Crystal	Symmetry	Case	Method	Result
Ti4CoBi2	I4/mcm	-	r2SCAN meta-GGA	bulk modulus B0 86 GPa
Ti4As3	I-43d	-	r²SCAN+DMFT at 600 K with a fixed double counting, paramagnetic	calculated paramagnetic-phase band gap from dynamical mean-field theory 0.0 eV; DMFT quasiparticle mass enhancement m*/mb 1.23; Sommerfeld parameter γ per f.u. in dynamical mean-field theory (DMFT) 19.1 mJ/(mol K²); largest equal-time local moment along one axis in DMFT 1.61 μ_B; maximum single-axis long-lived local moment of the paramagnetic phase from DMFT 0.17 μ_B
Cu2CoO4	Fd-3m	-	r²SCAN+U	volumetric mass density 5.90 g/cm³; signed distance to the hull of all other phases (positive above) 81 meV/atom; electronic DOS g(EF) 0.03 per eV per atom
ScTi2N3	P-3m1	-	r²SCAN, quasi-harmonic to first order	r2SCAN-calculated average linear thermal expansivity at room temperature 7.2 ppm/°C; average linear thermal expansion coefficient from 300 to 1000 K calculated with r2SCAN 8.8 ppm/°C; mode-averaged Grüneisen parameter at room temperature calculated with the r²SCAN functional 1.82; thermal pressure coefficient αK_T at room temperature calculated with r²SCAN 5.57 MPa/K
ZrVMo	Imma	(112) facet	r2SCAN meta-GGA	specific surface energy 2.46 J/m²
BaPt2P3	P2_1/c	-	r2SCAN meta-GGA	formation energy -1.04 eV per atom
PrFe4B4	P4_2/n	-	r2SCAN meta-GGA	cell volume per atom 11.0 A^3/atom
Nb2OsB2	P4/mnc	-	r2SCAN meta-GGA	total magnetic moment per atom 0.00 μ_B/atom